DFT (r2SCAN) gives MgSiAsP [I212121] a static k value of 10.

DFT (PBEsol) predicts that RbAsS2 [Cc] (remark: doubtful) has an orientationally averaged effective hole mass (harmonic average) of 2.046 m0.

DFT-LDA gives ZrGeSb [P4/nmm] (ε_[001] = +1%, uniaxial) a cell volume per atom of 20 Å3/atom.

DFT (PBEsol) predicts that Be4Si3CN8 [C2] (-1.2% uniaxial strain along [001]) has a lowest ω_opt(Γ) (< 0 if imaginary) of 188.9 cm⁻¹, an ε∞ (isotropic average) of 4.596 and a zero-frequency electronic refractive index (directional average) of 2.144.

DFT (r2SCAN) predicts that Sr3PN [Cm] has an electron band mass of 0.28 m0.

hybrid DFT (HSE06) gives Ca3MgRh4N4 [I-42m] a density of states N(E) averaged over approximately EF ± 0.4 eV of 0.326 states/eV per atom and an E_mix (ref. CaRhN and MgRhN, both P42/mmc) of 11.30 meV per atom.

DFT-LDA gives Ti3Ge5As [C2] a density of states N(E) averaged over approximately EF ± 0.2 eV of 0.359 states/eV per atom.

HSE12s gives RaAuSeF [P4/nmm] (cell parameters taken from RaAuSF) a calculated min. direct gap of 1.262 eV.